First-principles data

| Crystal | Space group | System | Theory | Remark | Result |
|---|---|---|---|---|---|
| reaction cyclo[CH2CHCHCHCHCH]* → C6H6* + H* on Si-terminated Mo3Si(110) | - | - | harmonic transition-state theory on optB88-vdW//rev-vdW-DF2 | the same calculation in rev-vdW-DF2 missed its lab check on barriers | log10 k_fwd (s⁻¹) at 200 °C 5.2; log10 k_fwd (s⁻¹) at 300 °C 6.9; log10 k_fwd (s⁻¹) at 400 °C 8.1; lg(k_rev/s⁻¹) at 300 °C, site-normalised, unit coverages 6.2 |
| NiCl2* + SiI3* → NiCl* + SiClI3* on NiSi(111) (Ni/Si termination) | - | - | rev-vdW-DF2 | this method missed its lab check; further bonds break past the saddle; the top lies below the separated reactants or products | activation barrier from reactants adsorbed at infinite separation 0.36 eV |
| amorphous indium gallium zinc oxide with an atomic ratio of In:Ga:Zn = 5:1:6 | - | O atom (bonded to 1 In, 1 Ga and 1 Zn; 3.51 Å from the defect) at an O vacancy holding one H (charge +1; as H on metal; the missing O was bonded to 1 In, 1 Ga and 1 Zn; nearest metals Ga at 1.8 Å, In at 2.0 Å, Zn at 2.8 Å, In at 3.4 Å and Zn at 3.7 Å) | HSE06 on r2SCAN geometries | such values missed their lab check; a learned potential made the glass | oxygen-17 quadrupolar coupling C_Q 4.38 MHz |
| cubic aluminum nitride | F-43m, no. 216 | Cd_Al at the (111) intrinsic stacking fault, net charge -1 e | r2SCAN (VASP) | - | Bader charge of Cd at the site nearest the fault plane 0.9 e; minimum Cd–N separation for the site nearest the fault plane 2.158 Å; off-center displacement of Cd at the site closest to the fault plane 0.03 Å; Bader charge of Cd far from the fault 0.9 e; shortest Cd–N bond length far from the fault 2.163 Å; distance of the Cd atom from its ideal site in the bulk-like region far from the fault 0.01 Å |
| amorphous indium gallium zinc oxide with an atomic ratio of In:Ga:Zn = 2:2:1 | - | Ga atom (bonded to 4 O at 1.83 to 1.86 Å) (the 3rd highest in coupling of 3 such), melt-quench model no. 8, without defects | LAK on r2SCAN geometries | such values missed their lab check; a learned potential made the glass | ⁷¹Ga quadrupolar coupling constant C_Q -9.7 MHz |
| amorphous Si3N4 bearing 4.3 NH2 and 4.3 NH nm⁻² compared with amorphous SiO2 bearing 4.1 OH nm⁻² | - | initial uptake of bis(2,4-dimethylpentadienyl)ruthenium with no inhibitor, partial pressure of the precursor: 10 Pa | transition-state theory on rev-vdW-DF2//r2SCAN+rVV10 (no better than guessing on published processes) | this method missed its lab check on sticking probabilities; first steps on ideal surfaces, not a film's selectivity; one patch of a glass that a learned potential made; the slab has a lower form; this approach missed its lab check on selectivity; uptake on SiO2 is rough | lg of the rate of uptake on Si3N4 divided by the rate of uptake on SiO2, T = 150 °C -3.5; lg of the rate of uptake on Si3N4 divided by the rate of uptake on SiO2, T = 250 °C -1.9; lg of the rate of uptake on Si3N4 divided by the rate of uptake on SiO2, T = 350 °C -1.3 |
| monoclinic IGZO | P2/m, no. 10 | rhenium-for-gallium substitution (Re(Ga)), Ga and Zn ordered in rows, charge +4, atom: In with 6 O at 2.12 to 2.53 Å, 3.8 Å from the defect | r2SCAN ΔSCF | such values missed their lab check, which had only other elements | In 3d XPS chemical shift vs. the equivalent site in the defect-free crystal 1.26 eV; In 3d core-level binding energy shift relative to the average over In sites in the perfect crystal 1.24 eV; initial-state contribution to the In 3d core-level shift relative to the same site in the perfect crystal 1.32 eV; final-state contribution to the In 3d core-level shift relative to the same site in the perfect crystal -0.06 eV |
| bare Ru(0001) | - | band of the skeletal bend at N bonded to two C and two Ru (mixed with the skeletal bend at Ru bonded to N and 9 Ru; the 3rd highest in wavenumber of 3 such; one mode per cell) at the reacting site before the step NMe2* + H* → HNMe2 (earlier: HNMe2 dissociates at a bond to H), 1.0 nm² cell | rev-vdW-DF2 | not checked against measurements | integrated IR absorption intensity per cell, polarised along the surface normal 0.0 km/mol |